Compound	Symmetry	Case	Method	Remark	Result	experiment
TaNO2F6	C2/m	under 1 GPa	HSE06+BSE	-	binding energy of the lowest direct exciton 3.293 eV; energy of the lowest bright exciton 4.207 eV; refractive index at 589 nm with excitons 1.579	-
SrCaHf2O6	I-42m	-	r²SCAN+rVV10	doubtful: it includes the strain energy of another functional's geometry	formation energy -3.8 eV per atom	-
α-PbO2-type SnO2	Pbcn	+2.4% uniaxial strain along [001], other dimensions held	r²SCAN	-	onset of strong absorption (10 per μm) 3.870 eV; reflectance at 589 nm 13.21 %; refractive index at 589 nm 2.137; extinction coefficient at 589 nm 0.094; refractive index at 193 nm 2.131; extinction coefficient at 193 nm 0.687	unstrained SnO2 (rutile, P42/mnm): refractive index = 2 (approximate)
RbIBr	Cm	same cell size and shape as CsIBr	HISS	-	calculated smallest direct gap 2.370 eV	-
C24H20Si	P-421c	(110) in-plane biaxial strain of -0.5%	rVV10	-	hole mass (harmonic mean over directions) 2.657 m_e; energy relative to the unstrained cell 0.028 meV/atom; mean in-plane stress, positive in tension -0.097 GPa	-
C4H6N4O3Se2	P-1	under 1 GPa	HSE06+D3	-	calculated smallest direct gap 4.219 eV	-
SnSc6Te10	R-3m	(0001) biaxial strain, ε_∥ = +3%, ε_⊥ = 0	HSE06+D3	-	calculated smallest direct gap 1.413 eV; mean in-plane stress, positive in tension 2.373 GPa	-
Ba2HfSe4	P21/m	-	GGA-PBEsol	-	electron effective mass 0.63 electron masses	-
C6H6INO	P21	-	LDA	doubtful	electron effective mass 4.76 electron masses	-
ZrRh4Au4	I4/mmm	-	r²SCAN	-	volume 16 Å³ per atom	-
CH3Cl	P21/c	-	SOGGA11	doubtful	hole mass (harmonic mean over directions) 4.349 m_e	-
BaMoSe3	P63/mmc	at 4 GPa	GGA-PBEsol	-	volume 23 Å³ per atom	-
Sr2CaMgCl8	Cmmm	+1% biaxial strain in the (100) plane	MACE-MPA-0 (machine-learned potential)	-	energy relative to the unstrained cell 1.151 meV/atom; mean in-plane stress, positive in tension 0.604 GPa	-
ordered Ga0.5Al0.5N	Cm	(001) in-plane biaxial strain of -2.4%	LDA	-	electron effective mass 0.27 electron masses	-
TiSi3O8	P2/m	(001) in-plane biaxial strain of +0.5%	optB86b-vdW	doubtful	electron effective mass 1.14 electron masses	-
Sc3YN2	P63/mmc	at 2 GPa	r²SCAN	-	volume 17 Å³ per atom	-
Ti4WMn5	P4/mmm	-	GGA-PBEsol	-	magnetic moment 0.1 μB per atom	-
C6Br4O6Ru2	C2/m	under 4 GPa	CHGNet 0.3.0+D3(BJ) (machine-learned potential)	doubtful: it relaxed to a cell whose proportions differ from the given one's by over 8%	volume 15 Å³ per atom	-
HgMoO4	P2/c	-	GGA-PBEsol	-	calculated smallest direct gap 1.794 eV	-
SrGeF	R-3m	-	MGGAC	-	calculated band gap 1.4 eV	-
H4MnBi3NS6	R3	-	r²SCAN	-	electron effective mass 0.41 electron masses	-
Ba2YZrO6	C2/m	under 15 GPa	GGA-PBEsol	-	volume 14 Å³ per atom	-
YAgSSe	P21	under 8 GPa	optB88-vdW	-	electron effective mass 0.54 electron masses	-
In2Al4As3P3	P3m1	-1.5% biaxial strain in the (0001) plane	HSE	-	calculated band gap 1.3 eV	-